Calculated properties

crystal & space group & case & functional & result \\
\hline
CuBC4N4 & P-43m & electrons & r2SCAN+SOC & thermoelectric power (TEP) at 300 K with doping of 1e+18 per cubic centimetre -782 μV K⁻¹; thermoelectric power (TEP) at 300 K with doping of 1e+19 per cubic centimetre -584 μV K⁻¹; thermoelectric power (TEP) at 300 K with doping of 1e+20 per cubic centimetre -386 μV K⁻¹; thermoelectric power (TEP) at 300 K with doping of 1e+21 per cubic centimetre -192 μV K⁻¹ \\
Y4Te3Se4 & C2/m & electrons & r2SCAN+SOC & thermoelectric power (TEP) at 300 K with doping of 1e+18 per cubic centimetre -591 μV K⁻¹; thermoelectric power (TEP) at 300 K with doping of 1e+19 per cubic centimetre -397 μV K⁻¹; thermoelectric power (TEP) at 300 K with doping of 1e+20 per cubic centimetre -228 μV K⁻¹; thermoelectric power (TEP) at 300 K with doping of 1e+21 per cubic centimetre -78 μV K⁻¹ \\
ordered Ba0.5Sr0.5As3 & Cm & electrons & HSE06+SOC & thermoelectric power (TEP) at 300 K with doping of 1e+18 per cubic centimetre 23 μV K⁻¹; thermoelectric power (TEP) at 300 K with doping of 1e+19 per cubic centimetre -156 μV K⁻¹; thermoelectric power (TEP) at 300 K with doping of 1e+20 per cubic centimetre -95 μV K⁻¹; thermoelectric power (TEP) at 300 K with doping of 1e+21 per cubic centimetre -36 μV K⁻¹ \\
BaTe2 & Pnma & electrons & HSE06+SOC & thermoelectric power (TEP) at 300 K with doping of 1e+18 per cubic centimetre -519 μV K⁻¹; thermoelectric power (TEP) at 300 K with doping of 1e+19 per cubic centimetre -322 μV K⁻¹; thermoelectric power (TEP) at 300 K with doping of 1e+20 per cubic centimetre -132 μV K⁻¹; thermoelectric power (TEP) at 300 K with doping of 1e+21 per cubic centimetre -27 μV K⁻¹ \\
MgSiAsP & I212121 & holes & HSE06+SOC & thermoelectric power (TEP) at 300 K with doping of 1e+18 per cubic centimetre 400 μV K⁻¹; thermoelectric power (TEP) at 300 K with doping of 1e+19 per cubic centimetre 224 μV K⁻¹; thermoelectric power (TEP) at 300 K with doping of 1e+20 per cubic centimetre 130 μV K⁻¹; thermoelectric power (TEP) at 300 K with doping of 1e+21 per cubic centimetre 77 μV K⁻¹ \\
Ba2ZnO3 & C2/c & electrons & r2SCAN+SOC & thermoelectric power (TEP) at 300 K with doping of 1e+18 per cubic centimetre -381 μV K⁻¹; thermoelectric power (TEP) at 300 K with doping of 1e+19 per cubic centimetre -192 μV K⁻¹; thermoelectric power (TEP) at 300 K with doping of 1e+20 per cubic centimetre -59 μV K⁻¹ \\
Al2Te5 & C2/m & holes & HSE06+SOC & thermoelectric power (TEP) at 300 K with doping of 1e+18 per cubic centimetre 507 μV K⁻¹; thermoelectric power (TEP) at 300 K with doping of 1e+19 per cubic centimetre 312 μV K⁻¹; thermoelectric power (TEP) at 300 K with doping of 1e+20 per cubic centimetre 148 μV K⁻¹; thermoelectric power (TEP) at 300 K with doping of 1e+21 per cubic centimetre 56 μV K⁻¹ \\
B4C & Cm & electrons & HSE06+SOC & thermoelectric power (TEP) at 300 K with doping of 1e+18 per cubic centimetre -578 μV K⁻¹; thermoelectric power (TEP) at 300 K with doping of 1e+19 per cubic centimetre -381 μV K⁻¹; thermoelectric power (TEP) at 300 K with doping of 1e+20 per cubic centimetre -199 μV K⁻¹; thermoelectric power (TEP) at 300 K with doping of 1e+21 per cubic centimetre -69 μV K⁻¹ \\
MgZnTeSe & R3m & electrons & HSE06+SOC & thermoelectric power (TEP) at 300 K with doping of 1e+18 per cubic centimetre -262 μV K⁻¹; thermoelectric power (TEP) at 300 K with doping of 1e+19 per cubic centimetre -100 μV K⁻¹; thermoelectric power (TEP) at 300 K with doping of 1e+20 per cubic centimetre -31 μV K⁻¹ \\
Sr2ScAlS5 & Cmc21 & electrons & HSE06+SOC & thermoelectric power (TEP) at 300 K with doping of 1e+18 per cubic centimetre -449 μV K⁻¹; thermoelectric power (TEP) at 300 K with doping of 1e+19 per cubic centimetre -256 μV K⁻¹; thermoelectric power (TEP) at 300 K with doping of 1e+20 per cubic centimetre -100 μV K⁻¹; thermoelectric power (TEP) at 300 K with doping of 1e+21 per cubic centimetre -16 μV K⁻¹ \\
SrCa3Ge2 & Pmc21 & electrons & HSE06+SOC & thermoelectric power (TEP) at 300 K with doping of 1e+18 per cubic centimetre -352 μV K⁻¹; thermoelectric power (TEP) at 300 K with doping of 1e+19 per cubic centimetre -168 μV K⁻¹; thermoelectric power (TEP) at 300 K with doping of 1e+20 per cubic centimetre -62 μV K⁻¹; thermoelectric power (TEP) at 300 K with doping of 1e+21 per cubic centimetre -41 μV K⁻¹ \\
WO3 & Im-3 & holes & HSE06+SOC & thermoelectric power (TEP) at 300 K with doping of 1e+18 per cubic centimetre 823 μV K⁻¹; thermoelectric power (TEP) at 300 K with doping of 1e+19 per cubic centimetre 625 μV K⁻¹; thermoelectric power (TEP) at 300 K with doping of 1e+20 per cubic centimetre 427 μV K⁻¹; thermoelectric power (TEP) at 300 K with doping of 1e+21 per cubic centimetre 227 μV K⁻¹ \\